DFT results

compound; symmetry; system; expt.; theory; remark; WF [eV]
dhcp aluminum; -; (0001) facet, d_slab = 11.8 Å; Al (phase not stated): work function = 4.2 eV (average over surfaces); GGA-PBEsol; -; 4.12
CdPb; P-6m2; (11-20) facet, d_slab = 10.2 Å; -; GGA-PBE; -; 3.70
CdMnSSe; R3m; (11-20) facet, d_slab = 5.7 Å; -; LDA; not the ground state; 4.54
TaWN2; Cm; (010) facet, d_slab = 4.5 Å; -; r²SCAN; -; 3.63
AuAg; -; (11-20)-oriented film, ca. 7 Å thick, outermost silver exchanged for copper; -; GGA-PBEsol; -; 4.94
copper; -; (110) facet, d_slab = 5.1 Å; work function = 4.7 eV (fcc, (110) face); PBEsol+D3(BJ); -; 4.56
In3Sn; Cm; (010) surface, 11.0 Å film; -; r2SCAN+D3(BJ)+SOC; -; 4.01
ε-Cu3Sn; Pmmn; (100) facet, d_slab = 8.5 Å; -; r²SCAN; -; 4.65
ordered TaAs0.5P0.5; Imm2; (010) facet, d_slab = 10.2 Å; -; GGA-PBEsol; -; 4.73
ditantalum nitride; P-3m1; (10-10) facet, d_slab = 8.1 Å; -; LDA; -; 4.23
Heusler LiAg2Sn; -; (110) facet, d_slab = 9.3 Å; -; GGA-PBE; -; 4.10
ordered CoGe0.5Si0.5; P2_1; (001) facet, d_slab = 9.1 Å; -; rev-vdW-DF2; -; 4.72